crystal & space group & case & functional & calculated E_gap [eV] \\
\hline
MgTaGe & - & (001) film, about 14 Å thick (on the ordered crystal's own axes), with Cd for the outermost Mg & HISS & 0.00 \\
actinium oxybromide & P4/nmm, #129 & (100) surface, 6.4 Å film & PBEsol & 3.37 \\
MoGaO4 & I41md, #109 & (110) surface, 9.2 Å film & MS-PBEl & 0.00 \\
Hf2Zr2TiN5 & I4mm, #107 & (110) surface, 4.5 Å film & PBEsol & 0.00 \\